Simulation summary

* InGaIrO₆ [P3̄1c, trigonal], 193Ir Mössbauer parameters: r²SCAN isomer shift against Ir metal (Ir) 0.80 mm/s